DFT results

r2SCAN+rVV10 with HSE06 band edges gives tetragonal HfO2(001) grown on LuN(100) a barrier height for holes going from HfO2 to LuN of -3.57 eV and a barrier height for electrons going from LuN to HfO2 of 1.67 eV.